{"formula": "tetragonal Hf2GeSiO8", "sg": "#82", "xc": "MACE-MPA-0 (machine-learned potential)", "elastic stiffness constant C44 [GPa]": 76.56, "Poisson's ratio ν_H in the Hill approximation": 0.311, "v_L (polycrystal) [km/s]": 6.669, "transverse acoustic velocity v_T in polycrystalline form [km/s]": 3.494, "elastic-constant Debye temperature T_D [K]": 535.5}
{"formula": "trigonal WNbTi2Zr2N6", "sg": "#156", "case": "1 + 1 superlattice", "xc": "PET-MAD-S 1.6 (machine-learned potential)", "elastic stiffness constant C44 [GPa]": 164.8}
{"formula": "LiBiO3", "sg": "R-3c", "xc": "SevenNet-0 (machine-learned potential)", "elastic stiffness constant C44 [GPa]": 59.05, "frequency of the highest optical mode at Γ in the computed cell [cm-1]": 573.4, "Poisson's ratio ν_H in the Hill approximation": 0.278, "v_L (polycrystal) [km/s]": 4.915, "transverse acoustic velocity v_T in polycrystalline form [km/s]": 2.727, "elastic-constant Debye temperature T_D [K]": 387.8}
{"formula": "hexagonal MoWSe4", "sg": "#187", "xc": "rVV10", "elastic stiffness constant C44 [GPa]": 14.10, "Poisson's ratio ν_H in the Hill approximation": 0.236}
{"formula": "trigonal Cu2Ni2PtCo", "sg": "#156", "case": "1 + 1 superlattice", "xc": "PET-OMat-S (machine-learned potential)", "elastic stiffness constant C44 [GPa]": 59.77}
{"formula": "trigonal ZrSSe", "sg": "#156", "xc": "PET-MAD-S 1.6+D3(BJ) (machine-learned potential)", "elastic stiffness constant C44 [GPa]": 8.18}
{"formula": "trigonal HgCd3Se2Te2", "sg": "#156", "xc": "Stillinger-Weber (force field)", "elastic stiffness constant C44 [GPa]": 20.34, "Poisson's ratio ν_H in the Hill approximation": 0.296, "v_L (polycrystal) [km/s]": 3.458, "transverse acoustic velocity v_T in polycrystalline form [km/s]": 1.860, "elastic-constant Debye temperature T_D [K]": 197.5}
{"formula": "tetragonal CdMg2As2", "sg": "#115", "xc": "MACE-MPA-0 (machine-learned potential)", "elastic stiffness constant C44 [GPa]": 23.16}
{"formula": "rhombohedral ZnHgSeS", "sg": "#160", "case": "1 + 1 superlattice", "xc": "MACE-MPA-0 (machine-learned potential)", "elastic stiffness constant C44 [GPa]": 15.21, "frequency of the highest optical mode at Γ in the computed cell [cm-1]": 247.2, "Poisson's ratio ν_H in the Hill approximation": 0.340, "v_L (polycrystal) [km/s]": 3.410, "transverse acoustic velocity v_T in polycrystalline form [km/s]": 1.679, "elastic-constant Debye temperature T_D [K]": 191.6}
{"formula": "rhombohedral Al2NP", "sg": "#160", "xc": "MACE-MPA-0 (machine-learned potential)", "elastic stiffness constant C44 [GPa]": 54.94}
{"formula": "tetragonal Pb2CSi", "sg": "#115", "xc": "PET-OMAD-S (machine-learned potential)", "elastic stiffness constant C44 [GPa]": 34.08, "frequency of the highest optical mode at Γ in the computed cell [cm-1]": 441.8, "Poisson's ratio ν_H in the Hill approximation": 0.302, "v_L (polycrystal) [km/s]": 3.533, "transverse acoustic velocity v_T in polycrystalline form [km/s]": 1.880, "elastic-constant Debye temperature T_D [K]": 218.0}
{"formula": "tetragonal Co2FeZn", "sg": "#123", "xc": "SevenNet-0 (machine-learned potential)", "elastic stiffness constant C44 [GPa]": 93.04, "frequency of the highest optical mode at Γ in the computed cell [cm-1]": 237.1}